Computed values

magnesium zinc oxide (Mg4Zn3O7) [R3m] by LAK (remark: doubtful: it includes the strain energy of another functional's geometry) → E − E(R-3m order, 14% unlike pairs) -0.689 meV/atom